First-principles data

Y4PtNi3 (space group I4/mmm)
functional: HSE06
ΔHf: -0.62 eV per atom

Ta2Mn (space group I4/mmm)
functional: PBEsol
compression modulus: 241 GPa

MgZn2O3 (space group P-3m1), (0001) biaxial strain, ε = -0.8%
functional: PBEsol
E(ε) − E(0): 1.436 meV per atom
average in-plane normal stress (+ tensile, − compressive): -2.818 GPa

Cd2Zn6SeSTe6 (space group Cm)
functional: evGW0@r2SCAN
calculated band gap Eg: 1.91 eV

Zn4SSe2Te (space group I-42m)
functional: PBEsol
hole conductivity effective mass (directional harmonic mean): 0.258 m0
shear modulus (VRH average): 28.68 GPa
isotropic Young's modulus in the Voigt–Reuss–Hill (VRH) scheme: 74.84 GPa
C11: 87.93 GPa
C12: 51.60 GPa

Fe3Pd (space group Pmmn)
functional: PET-OMat-S (machine-learned potential)
lowest optical-branch frequency at the BZ center (negative for an imaginary mode): 26.93 1/cm

MgLa3Ce3Sn (space group P-4m2), (110) biaxial strain, ε = +1%
functional: SevenNet-l3i5 (machine-learned potential)
average volume per atom: 30.6 Å^3/atom

CuAgPtNiAl4 (space group Pmmm)
functional: PBEsol
compression modulus: 156 GPa